formula & symmetry & system & method & remark & result \\
\hline
Sn$_5$SiN$_8$ & No. 166 & - & PET-OMAD-S+D3(BJ) (machine-learned potential) & - & energy of formation -0.21 eV/atom \\
CaRuBN & No. 129 & (1 0 0) surface, film thickness 7.1 Å & v2-sregTM & - & density of states within about 0.2 eV of the Fermi level 0.609 states/eV per atom \\
CuBO2 & I-42d & (110) surface, 12.2 Å film & HISS & doubtful: it includes the strain energy of another functional's geometry & surface energy 0.51 J/m2 \\
HfTaGe & No. 139 & (1 0 0) surface, film thickness 7.7 Å & r²SCAN+D3(BJ)-ATM & - & density of states within about 0.2 eV of the Fermi level 0.870 states/eV per atom \\
AlSn$_4$ & - & film with its surfaces parallel to the (001) planes, ~13 Å thick & HSE06 & - & computed band gap 0.00 eV \\
SrPdBi$_2$O$_6$ & No. 146 & platinum-on-palladium substitution (Pt$_{\mathrm{Pd}}$), 1 of 4 replaced & r²SCAN & doubtful: the cells may differ in a second way, such as a distortion that only some of them made, so their differences needn't come from the stated change & substitution energy -0.65 eV \\
LaIr2B2C & I4/mmm & (100) surface, 5.8 Å film & vdW-DF-cx & - & work function 4.00 eV \\
In6PAs2Sb3 & P3m1 & Si substituting for As (site 2 of 2), 1 in 6 & GGA-PBEsol & - & substitution energy 1.17 eV \\
Sn$_3$Ge$_2$ & No. 5 & - & GGA-PBEsol & - & density of states within about 0.4 eV of the Fermi level 0.115 states/eV per atom \\
Zr$_2$Co$_2$Cu & No. 127 & (1 0 0) surface, film thickness 13.2 Å & optB88-vdW & - & computed band gap 0.00 eV \\
CuAu-type NbIr & - & manganese-on-niobium substitution (Mn$_{\mathrm{Nb}}$), 1 of 16 replaced & LDA & doubtful: it includes the strain energy of another functional's geometry & substitution energy 0.53 eV \\
Y6RuI10 & P-1 & neutral Ar interstitial, 34-atom cell & r²SCAN50 & - & computed gap between filled and empty levels 2.663 eV \\